Calculated properties

Within rVV10, Hf2TaSe4Te2 (P3m1) (ε_[1-100] = +0.5%, uniaxial) is found to have a density of states within about 0.2 eV of the Fermi level of 0.401 states/eV per atom, an energy relative to the unstrained cell of 0.151 meV/atom and a uniaxial stress, positive in tension of 0.388 GPa.
Rh3Ir (Pm-3m) was studied in PBEsol, where its density of states within about 0.2 eV of the Fermi level equals 1.229 states/eV per atom and its mean Fermi velocity equals 5.208 10⁵ m/s.
Li2AuCu3 (P4/mmm) (on the lattice of Pd2AuCu3) was studied in SCAN, where its density of states within about 0.2 eV of the Fermi level equals 0.297 states/eV per atom.
Within LDA+SOC, TaPdS2 (P-6m2) is found to have a density of states within about 0.2 eV of the Fermi level of 0.471 states/eV per atom and a mean Fermi velocity of 3.761 10⁵ m/s.
Within r²SCAN, TaV2Mo5 (I4/mmm) (constrained to the TaNb2Mo5 lattice) is found to have a density of states within about 0.2 eV of the Fermi level of 0.564 states/eV per atom.
Within r²SCAN, LaAuSb (P6_3mc) is found to have a density of states within about 0.2 eV of the Fermi level of 0.457 states/eV per atom, a Drude plasma energy (mean over directions) of 2.629 eV, a Drude plasma energy (in the basal plane) of 1.607 eV, a Drude plasma energy (along c) of 3.947 eV, a resistivity times mean free path, ρλ (mean over directions) of 30.08 10⁻¹⁶ Ω m² and a resistivity times mean free path, ρλ (along c) of 13.31 10⁻¹⁶ Ω m².
NbSn2S2Se4 (P3m1) was studied in PBEsol, where its density of states within about 0.2 eV of the Fermi level equals 0.348 states/eV per atom.
Mg4Zn2In (R-3m) was studied in HSE06 (remark: doubtful: the k-mesh, or the interpolation on it, may be too coarse), where its density of states within about 0.2 eV of the Fermi level equals 0.334 states/eV per atom.
Cr3Si-type Nb3Sb was studied in vdW-DF3-opt2, where its density of states within about 0.2 eV of the Fermi level equals 0.599 states/eV per atom.
Within r²SCAN, Sc4In2AsTe (Cmmm) is found to have a density of states within about 0.2 eV of the Fermi level of 0.716 states/eV per atom, a shear modulus (Hill average) of 16.93 GPa, a Young's modulus (Hill average) of 46.68 GPa, a Poisson's ratio (Hill average) of 0.378, a longitudinal speed of sound in a polycrystal of 4.068 km/s and a transverse speed of sound in a polycrystal of 1.800 km/s.
Ti4CuAl3 (P4/mmm) was studied in optB86b-vdW, where its density of states within about 0.2 eV of the Fermi level equals 0.819 states/eV per atom.
Within LDA (VWN), hexagonal tungsten carbide (P-6m2) ((11-20) plane strained biaxially by +3%) is found to have a density of states within about 0.2 eV of the Fermi level of 0.145 states/eV per atom.